First-principles data

- In6NP3Sb2 (P3m1): GGA-PBE density of states within about 0.4 eV of the Fermi level 0.097 states/eV per atom
- BeY2As2Te (P-6m2): GGA-PBEsol theoretical band gap 0.69 eV
- V5B2Si (I4/mcm), -1.2% uniaxial strain along [100]: PET-OMat-S (machine-learned potential) energy relative to the unstrained cell 2.264 meV/atom, uniaxial stress, positive in tension -5.349 GPa
- ZnTe (F-43m): GGA-PBE density 5.426 g/cm³, mean distance to the nearest neighbour 2.677 Å, lattice constant a 6.182 Å, mean distance from the Te site to its 4 nearest neighbours 2.677 Å [observed: density 5.64 g/cm³ (300 K), a = 6.104 Å (300 K)]